Calculated properties

| Crystal | System | Method | Remark | Core-level Rh 3d5/2 binding energy (from the Fermi level, calibrated to one measured line) [eV] | Core-level Rh 3d5/2 binding-energy shift (relative to the substrate's own line) [eV] |
|---|---|---|---|---|---|
| bare Rh(111) | surface Rh atom (bonded to 9 Rh, and to I of the adsorbate; 0.1 Å above the adsorbate-free surface's top heavy atom; one of 7 alike) beside intact adsorbed TiI4, coverage 1.01 per nm² | RPBE ΔSCF on r2SCAN+rVV10 geometries | its lab check passed, but had no case like this; partly dissociated, with a bond stretched by over 18%; at best metastable, as a reacted form is lower | 306.85 | -0.37 |